DFT results

r2SCAN gives TiLaO$_3$F in Pnma, orthorhombic a ΔH$_f$ of -3.79 eV/atom.
r²SCAN+rVV10 predicts that rubidium germanium bromide in R$\bar{3}$c, rhombohedral has a net spin moment of 0.00 μB/atom.
r²SCAN+U gives CoCuEu$_2$O$_6$ in C2/m, monoclinic a volumetric mass density of 7.80 g cm⁻³, a decomposition energy ΔE$_d$ (compound minus competing phases) of 50 meV atom⁻¹ and a total density of states (TDOS) at E$_F$ of 0.37 per eV per atom.
r²SCAN, for the best-conducting or the mean polarisation gives 1T-RhTe2 in P-3m1 a first plasmon energy E$_p$ (best-conducting or mean polarisation) of 19.03 eV.
r2SCAN predicts that MgKP in P4/nmm, tetragonal has a static dielectric constant used in the polaron calculation of 10.2.
PBEsol gives CsCl-type PtSc a volumetric mass density of 11.51 g cm⁻³ and a total density of states (TDOS) at E$_F$ of 0.63 per eV per atom.
r²SCAN+rVV10 predicts that In$_2$ScLiBr$_6$ in Fm$\bar{3}$m, cubic has a computed Kane energy E$_P$ of the lowest direct interband transition of 0.00 eV.
r²SCAN with independent particles and r²SCAN's gap gives AsSeI in P3m1 (gap: own, wavelength: 589, thickness: 500) an ε$_∞$ (IPA) of 14.18.